Computed values

At the DFT (PBEsol) level, LiYRhAs [F-43m] shows an elastic stiffness c44 of 49.23 GPa, a ν$_{VRH}$ of 0.337, a v$_{L}$ (polycrystal) of 4.819 km s⁻¹, a polycrystalline transverse sound velocity of 2.387 km s⁻¹ and an elastic Debye temperature θ$_{D}$ of 316.6 K.

According to r2SCAN meta-GGA, orthorhombic In$_{4}$AuSbAs$_{4}$ [Imm2] has an average distance d$_{avg}$ from As to the 4 nearest atoms of 2.629 Å.

According to r2SCAN meta-GGA, monoclinic Y$_{2}$AlInO$_{6}$ [Cm] has a static relative permittivity of 12.2.

According to PET-OMAD-S (machine-learned potential), tetragonal PdNiGe [P4/nmm] ((110) biaxial strain, ε = -0.75%) has a strain energy per atom of 1.517 meV atom⁻¹ and a mean in-plane stress σ$_{∥}$ (positive = tensile) of -2.438 GPa.

According to DFT (PBEsol), tetragonal Ta$_{2}$TiC$_{3}$ [P4/nmm] has a heat of formation of -0.79 eV/atom.

At the r2SCAN meta-GGA level, wurtzite zinc monoselenide [P6$_{3}$mc] ((11$\bar{2}$0) biaxial strain, ε = +1%) shows an out-of-plane strain ε$_{⊥}$ for the (11$\bar{2}$0) orientation of -0.729 %.

According to DFT-LDA, rhombohedral sodium lutetium sulfide (NaLuS$_{2}$) [R$\bar{3}$m] has a calculated E$_{g}$ (direct) of 3.040 eV.

At the rev-vdW-DF2 level, trigonal Cs$_{3}$HF$_{2}$ [P$\bar{3}$m1] shows an average volume per atom of 29.0 Å³ per atom.